{"formula": "Ca4As2HBr", "sg": "R-3m, #166", "xc": "HSE06", "computed Eg (direct) [eV]": 2.489}
{"formula": "Sc4N2O3", "sg": "C2/m", "xc": "r2SCAN", "crystal density [g/cm3]": 3.808, "average nearest-neighbor distance ⟨dNN⟩ [Å]": 2.073, "a-axis length [Å]": 10.38, "b-axis length [Å]": 3.153, "unit-cell parameter c [Å]": 8.043, "β (conventional cell) [deg]": 122.0}